{"formula": "tetragonal CuNiMnIn", "sg": "P4/nmm, #129", "case": "superlattice with 1/1 periodicity", "xc": "DFT (PBEsol)", "net spin moment [μB/atom]": 0.96}
{"formula": "orthorhombic MnNi6Co", "sg": "Amm2, #38", "xc": "DFT (LDA)", "net spin moment [μB/atom]": 0.96}
{"formula": "tetragonal PrSbTe", "sg": "P4/nmm, #129", "xc": "DFT (r2SCAN)", "remark": "doubtful: the cell isn't fully relaxed", "net spin moment [μB/atom]": 0.66}
{"formula": "hexagonal CsVBr3", "sg": "P63/mmc, #194", "xc": "LDA+U", "remark": "not the ground state", "net spin moment [μB/atom]": 0.60}
{"formula": "tetragonal Mg2Co2N", "sg": "P4/mmm, #123", "xc": "DFT (PBE)", "remark": "not the ground state", "net spin moment [μB/atom]": 0.32}
{"formula": "Fe2CoNiB4", "sg": "Pm", "case": "1 + 1 superlattice", "xc": "TPSS", "net spin moment [μB/atom]": 0.18}
{"formula": "tetragonal FeCo2BSn", "sg": "P4/mmm, #123", "xc": "DFT (PBE)", "net spin moment [μB/atom]": 0.28}
{"formula": "L10 NiPd", "case": "superlattice with 1/1 periodicity", "xc": "revPBE", "net spin moment [μB/atom]": 0.53}
{"formula": "Mn2FeCoPt2Ni2", "sg": "P4mm", "case": "1 + 1 superlattice", "xc": "DFT (PBEsol)", "net spin moment [μB/atom]": 1.68}
{"formula": "trigonal MoVTeSSe2", "sg": "P3m1, #156", "case": "superlattice with 2/2 periodicity", "xc": "DFT (r2SCAN)", "net spin moment [μB/atom]": 0.17}
{"formula": "tetragonal Fe2Co2NiPt", "sg": "P4mm, #99", "case": "superlattice with 1/1 periodicity", "xc": "DFT (r2SCAN)", "net spin moment [μB/atom]": 1.72}
{"formula": "tetragonal ZrCrN2", "sg": "P4/mmm, #123", "xc": "DFT (PBE)", "net spin moment [μB/atom]": 0.73}
{"formula": "tetragonal Fe2Co3Ni3", "sg": "P-4m2, #115", "xc": "DFT (PBEsol)", "net spin moment [μB/atom]": 1.53}
{"formula": "Fe2MnCoB4", "sg": "Pm", "case": "1 + 1 superlattice", "xc": "DFT (PBE)", "net spin moment [μB/atom]": 0.55}
{"formula": "trigonal CoNiCu", "sg": "P3m1, #156", "xc": "DFT (r2SCAN)", "net spin moment [μB/atom]": 0.83}
{"formula": "CoPt2Ni", "sg": "Pmmm", "xc": "DFT (r2SCAN)", "net spin moment [μB/atom]": 0.92}